DFT results

* gaseous HfCl2(NH2), name: amidodichlorohafnium: binary-encounter-Bethe (BEB) theory on Hartree-Fock orbitals with an ωB97M-V threshold (remark: not checked against measurements; Hartree-Fock's electronic state may differ from DFT's) total electron-impact ionization cross section at 50 eV 12.4 Å², total electron-impact ionization cross section at 70 eV 12.9 Å², total electron-impact ionization cross section at 100 eV 12.4 Å², total electron-impact ionization cross section at 200 eV 9.72 Å², total electron-impact ionization cross section at 500 eV 5.65 Å², total electron-impact ionization cross section at 1000 eV 3.41 Å²
* gaseous RhCp(CO), name: carbonyl(cyclopentadienyl)rhodium: binary-encounter-Bethe (BEB) theory on Hartree-Fock orbitals with an ωB97M-V threshold (remark: not checked against measurements; Hartree-Fock's electronic state may differ from DFT's; a ground state's spin is unsure) total electron-impact ionization cross section at 50 eV 17.6 Å², total electron-impact ionization cross section at 70 eV 18.8 Å², total electron-impact ionization cross section at 100 eV 18.6 Å², total electron-impact ionization cross section at 200 eV 15.2 Å², total electron-impact ionization cross section at 500 eV 9.13 Å², total electron-impact ionization cross section at 1000 eV 5.60 Å²